Compound, System, Theory, Remark, Result
gaseous InMe(NEtMe)⁻, "singlet, anion of: (ethylmethylamido)(methyl)indium", ωB97X-D3(BJ), -, Hirshfeld charge on In -0.09 e; Hirshfeld charge of the methyl ligand -0.40 e; Hirshfeld partial charge on the ethylmethylamino group -0.51 e
conversion of hexafluoroacetylacetonate and NH3 to hexafluoroacetylacetone (enol) and NH2 on copper (111) (all species adsorbed), "Hhfac: hexafluoroacetylacetone (enol), hfac: hexafluoroacetylacetonate", RPBE//rev-vdW-DF2, a lower minimum lies just before the saddle, E_act vs. separately adsorbed reactants 0.69 eV